DFT results

Calculations on Y2Sc2AlInAs6 in P2/m with MACE-MPA-0 (machine-learned potential) yield an average volume per atom of 22.4 A^3/atom.
With DFT (PBEsol), we obtain for KAuRe2O8 in I-4 a directionally averaged hole effective mass (harmonic mean) of 3.977 m_0.